Simulation summary

Formula & Space group & Case & Method & Volume [Å³/atom] \\
\hline
Ti2MoN3 & Immm & at 3 GPa & LDA & 9.3 \\